Computed values

Nb(CO)2* → Nb(CO)* + CO* on Si-terminated NbSi2(10-12)
functional: harmonic transition-state theory on rev-vdW-DF2
remark: this method missed its lab check on barriers; the barrier may be too low, as DFT didn't follow the whole path
log10 of the forward rate coefficient in s⁻¹ at 200 °C: 5.9
log10 of the forward rate coefficient in s⁻¹ at 300 °C: 7.0
log10 of the forward rate coefficient in s⁻¹ at 400 °C: 7.8

tetragonal P42/nmc Hf0.5Zr0.5O2 with Ce substituting 6.25% of the cations, lattice-matched to the polar phase's (001) plane under -2% biaxial strain, own minimum-energy orientation, cation disorder from a single Hf15Zr15Ce2O64 SQS
functional: r2SCAN+rVV10
ρ: 8.439 g cm⁻³
effective polar phonon wavenumber: 224 1/cm

amorphous SiO2 with 4.1 OH/nm², reaction [C2F3O2]* + HfCl4 → Cl* + [C2F3O2]HfCl3 at a full inhibitor layer of CF3COOH (bound by CF3COOH + OH* → C2O2F3* + H2O; 3.4 per nm²), 1.45 nm² supercell
functional: ωB97M-V//r2SCAN+rVV10
remark: not checked against measurements; one patch of a glass that a learned potential made; the slab has a lower form
E(adsorbed products) − E(separated reactants): -0.42 eV
reaction energy including product desorption, relative to the separated reactants: 0.29 eV

gas-phase reaction Ti(MeCp)(OiPr)3 → Ti(MeCp)(OH)(OiPr)2 + propene
functional: r2SCAN-D4//PBE0-D3(BJ)
remark: not checked against measurements
Δ‡H at 298 K (one step): 227.7 kJ/mol

amorphous In-Ga-Zn-O (In:Ga:Zn = 1:1:2), Ga atom (neighbours O at 1.80, 1.81, 1.84 and 1.93 Å; nearest metal Zn at 3.07 Å; 4.36 Å from the defect) at an O vacancy (charge +1; the missing O was bonded to 2 Ga and 1 Zn; nearest metals Ga at 1.7 Å, Ga at 2.2 Å, Ga at 3.1 Å, Zn at 3.3 Å and Zn at 3.4 Å)
functional: LAK on r2SCAN geometries
remark: not checked against measurements; a learned potential made the glass; the isotropic part lacks core polarization; this form is never the stable one in HSE06
isotropic average Tr(A)/3 of the ⁶⁹Ga hyperfine tensor: 85.0 MHz
smallest-magnitude principal value of the ⁶⁹Ga hyperfine tensor: 80.0 MHz
⁶⁹Ga HFC tensor principal value of intermediate magnitude: 81.0 MHz
⁶⁹Ga hyperfine coupling Azz (largest-magnitude principal value): 93.0 MHz

hydrogenated amorphous SiC with 42 atomic percent hydrogen (simulated as Si40C44H60), reaction Si-CH3 + HCl → Si-Cl + CH4 of one molecule with one Si-CH3 bond, at one 1.89 Å bond picked as typical, with the attacked Si bonded to 3 C and 1 Si, and the leaving C to 3 H and 1 Si at angles of 107°, 107° and 119° to the bond
functional: r2SCAN+rVV10
remark: this method missed its lab check on reaction energies; the glass is a bond-switching model
change in Gibbs free energy for reaction plus byproduct release to the gas at 1 bar per gaseous species and 25 °C: -1.22 eV
change in Gibbs free energy for reaction plus byproduct release to the gas at 1 bar per gaseous species and 400 °C: -1.20 eV
change in Gibbs free energy for reaction plus byproduct release to the gas at 1 bar per gaseous species and 900 °C: -1.15 eV

SiO2/4H-SiC(11-20) stack, C vacancy (charge +2; 3.8 Å into the 4H-SiC from the interface; nearest its centre are Si at 2.0 Å, Si at 2.0 Å and Si at 2.0 Å) in a stack
functional: PBEsol on HSE06 geometries
remark: atoms' shifts narrowly missed their lab check; one small model of the interface
initial-state contribution to the defect-induced Si 2p binding-energy shift ΔEB, averaged over 3 atoms 2.0 Å from the defect center (algebraically lower of 2 distinct shifts at that distance): 1.47 eV
change in Si 2p binding energy on introducing the defect (initial-state model, single atom, higher in value of 2 kinds of site 2.0 Å from the defect centre): 1.54 eV
initial-state contribution to the defect-induced C 1s binding-energy shift ΔEB, averaged over 3 atoms 3.0 Å from the defect center (algebraically lower of 2 distinct shifts at that distance): 1.10 eV
change in C 1s binding energy on introducing the defect (initial-state model, single atom, higher in value of 2 kinds of site 3.0 Å from the defect centre): 1.14 eV
initial-state contribution to the defect-induced C 1s binding-energy shift ΔEB, averaged over 7 atoms 3.1 Å from the defect center (algebraically lower of 2 distinct shifts at that distance): 1.07 eV
change in C 1s binding energy on introducing the defect (initial-state model, single atom, higher in value of 2 kinds of site 3.1 Å from the defect centre): 1.23 eV

the gas-phase ligand exchange AlH(CH3)2 + BCl3 → AlH(CH3)Cl + BCl2CH3
functional: r2SCAN-D4//ωB97X-D3(BJ)
remark: not checked against measurements
enthalpy of reaction at 298 K: -109.3 kJ/mol

the reaction Rh(Cp)* → Rh* + (Cp)* on Rh(111) precovered with 7.9 CO per nm², 1.01 nm² cell
functional: harmonic transition-state theory on optB88-vdW//rev-vdW-DF2
remark: the same calculation in rev-vdW-DF2 missed its lab check on clean surfaces' barriers; a lower path may have been missed; DFT didn't follow the whole path
log10 of the forward rate coefficient in s⁻¹ at 200 °C: -8.1
log10 of the forward rate coefficient in s⁻¹ at 300 °C: -4.7
log10 of the forward rate coefficient in s⁻¹ at 400 °C: -2.4
log₁₀(k_−1/s⁻¹), reverse step, per site with θ = 1 for each reacting adsorbate, T = 300 °C: 3.1

Mo((CH3)3CN)2(CH3NCH2)(N(CH3)2) adsorbed on Si-terminated Mo5Si3(110)
functional: rev-vdW-DF2
remark: this method missed its lab check
formation energy w.r.t. Mo(s) + CH4(g) + NH3(g) + H2(g): 8.71 eV

LaIrGe (I41md, #109), after r2SCAN structural relaxation
functional: r2SCAN with spin–orbit coupling
average Fermi velocity: 3.61 ×10⁵ m/s

formation of adsorbed 1,3-cyclohexadiene and H* from cyclo[CH2CH2CH2CHCHCH]* on Ir(211), chd: 1,3-cyclohexadiene
functional: RPBE//rev-vdW-DF2
remark: not checked against measurements
ΔE of reaction with adsorbates at infinite separation: -0.43 eV